At the MACE-MPA-0 (machine-learned potential) level, NiZn2Al6 in P-62m shows a ΔE_f of -0.14 eV per atom. According to r²SCAN, LaHfC in Pmmn (remark: doubtful) has a λ_ep of 0.579 and an electronic mean free path at room temperature of 2.777 nm.